First-principles data

compound & space group & method & average Pb-site bond length (12 nearest neighbors) [Å] \\
\hline
intermetallic PtPdPb & C2/m, No. 12 & r2SCAN meta-GGA & 3.006 \\